LaO6SrV2 (#225), double counting: following, kelvin: 600; PBEsol+DMFT at 600 K; smaller of the magnetic-ion shares of the valence and conduction band edge states in DMFT, taken as 0 when no gap exists or a wide band sets it 0.0 %